Computed values

aqueous complexation reaction [Fe(C₂H₃N₃)(H₂O)₅]2+ + C₂H₃N₃ = [Fe(C₂H₃N₃)₂(H₂O)₄]2+ + H₂O, ligand, in any protonation state: 1,2,4-triazole by ωB97M-V/SMD//B3LYP-D4 with 12 explicit outer waters (remark: this method missed its lab check; the method's mean absolute error on like measurements is 2.5 log units) => base-10 logarithm of the binding constant K at 25 °C -0.8, standard molar Gibbs energy of reaction at 25 °C 4.5 kJ/mol